First-principles data

HSE gives N substituting for S (site 3 of 4) in Ti2Sn2S5Se3 in Cm (1 in 10) (remark: doubtful: it includes the strain energy of another functional's geometry) a substitution energy of 2.4 eV. LDA gives Cl incorporated on the F sublattice in CsIF6 in R-3 (sublattice concentration 1/18) (remark: doubtful: it includes the strain energy of another functional's geometry) a substitution energy of 2.1 eV. HSE predicts that S incorporated on the N sublattice (site 2 of 3) in Zr4Hf3N7 in R3 (sublattice concentration 1/14) (remark: doubtful: it includes the strain energy of another functional's geometry) has a substitution energy of 2.4 eV. HSE predicts that Hf incorporated on the Ta sublattice (site 2 of 2) in Ta4CaO11 in P6322 (sublattice concentration 1/8) (remark: doubtful) has a substitution energy of 1.3 eV. r2SCAN+SOC gives In substituting for Ag (site 1 of 2) in TiAg3Zn12 in P4/mmm (1 in 6) (remark: doubtful: it includes the strain energy of another functional's geometry) a substitution energy of 0.9 eV. r2SCAN+D3(BJ) predicts that S incorporated on the O sublattice (site 1 of 4) in vesignieite (BaH2Cu3V2O10) in C2/m (sublattice concentration 1/20) (remark: not the ground state) has a substitution energy of 2.6 eV. LDA gives Ru substituting for Ta in M'-YTaO4 in P2/c (1 in 4) (remark: doubtful: it includes the strain energy of another functional's geometry) a substitution energy of 8.2 eV. r2SCAN+D3(BJ)-ATM gives Br substituting for S (next to 4 Ba and 2 La) in Ba5La3S8 in R-3m (1 in 16) a substitution energy of 1.2 eV. r²SCAN gives Ba substituting for Rb in Rb2K2CdP2 in R-3m (1 in 8) a substitution energy of -0.3 eV. GGA-PBEsol predicts that Te incorporated on the Mo sublattice (site 1 of 2) in β′-MoO3 (sublattice concentration 1/8) has a substitution energy of 4.8 eV. r2SCAN+rVV10+SOC predicts that Pb incorporated on the Al sublattice in AlNiTh in P31m (sublattice concentration 1/9) (remark: doubtful: it includes the strain energy of another functional's geometry) has a substitution energy of 0.6 eV. HSE gives Zr substituting for Ta in LiBa3Ta2O9 in P-3m1 (1 in 6) (remark: doubtful: the cell isn't fully relaxed) a substitution energy of 2.6 eV. HSE predicts that Mo incorporated on the Nb sublattice in Ru3NbSi2 in P4/mmm (sublattice concentration 1/4) has a substitution energy of 0.6 eV. SevenNet-l3i5 (machine-learned potential) gives Zn incorporated on the Al sublattice in AlCoRuTa in F-43m (sublattice concentration 1/8) a substitution energy of 1.2 eV. LDA predicts that Na substituting for Zr in Hf2ZrIrAu2Al3 in Amm2 (1 in 4) (remark: doubtful: it includes the strain energy of another functional's geometry) has a substitution energy of 2.2 eV. HSE predicts that Te incorporated on the O sublattice (2-fold site) in cubic In2Ge2O7 (sublattice concentration 1/28) (remark: doubtful: it includes the strain energy of another functional's geometry) has a substitution energy of 7.7 eV. HSE predicts that Cd incorporated on the Cu sublattice in Cu2MgGeTe4 in I-42m (sublattice concentration 1/8) has a substitution energy of 0.3 eV. MACE-MPA-0 (machine-learned potential) predicts that Nb substituting for Mo in a sheet of MoTe2 (1 in 12) has a substitution energy of -0.3 eV. LDA gives Mg substituting for Tl in TlGeI3 in Pnma (1 in 8) a substitution energy of 0.7 eV. HSE gives Cl incorporated on the F sublattice (site 3 of 3) in CrSrF5 in C2/c (sublattice concentration 1/20) a substitution energy of 2.5 eV. r²SCAN gives Si incorporated on the Co sublattice in AlCoMn2 in F-43m (sublattice concentration 1/8) (remark: doubtful) a substitution energy of 1.0 eV. MACE-MPA-0 (machine-learned potential) gives Hf incorporated on the Y sublattice (next to 3 Si and 3 Te) in Y8Si3PTe4 in R-3m (sublattice concentration 1/16) a substitution energy of 1.3 eV. r²SCAN predicts that Mn substituting for Nb in Zr2NbSi2 in P4/mbm (1 in 6) has a substitution energy of 0.8 eV. HSE predicts that Si substituting for Sb (site 4 of 4) in Ga3Al5As4Sb4 in R3m (1 in 12) has a substitution energy of 1.3 eV.